Computed values

[PW6B95-D3(BJ)//ωB97X-D3(BJ)] gas-phase ligand exchange between ScH2Cl and SiH4 to form ScH3 and SiH3Cl (remark: not checked against measurements): molar reaction enthalpy Δ_rH at T = 298 K = 147.4 kJ/mol
[optB88-vdW on rev-vdW-DF2 geometries] bare TiC(100) surface, ordered monolayer of the thiol C18H38S (R-SH → RS* + ½ H2, R = octadecyl), 5.36 × 10¹⁴ molecules/cm², 1 per cell (remark: this kind of calculation missed its lab check; such changes were mostly too negative; noisy by about 0.05 eV): Φ_coated − Φ_uncoated = -2.10 eV
[HSE06-D3(BJ)//r2SCAN+rVV10] CaF2(111) facet, reaction Ca* + CO(g) → Ca(CO)* at a top Ca atom (originally bonded to 7 F), 1.52 nm² supercell (remark: not checked against measurements): ligand uptake energy (negative = exothermic) = -0.25 eV
[GGA-PBEsol] P21/c ZrO2 co-doped with 6.25% La and 6.25% Sc on the cation sublattice, charge-compensated by vacancies on 3.12% of O sites, 0 GPa, Zr28La2Sc2O62 quasirandom supercell, single configuration: ε_r^S (static, mean) = 20.9, lowest principal static dielectric constant at constant strain = 18.0, median principal value of the static relative permittivity tensor, constant strain = 21.5, highest principal component of the static clamped-strain permittivity = 23.3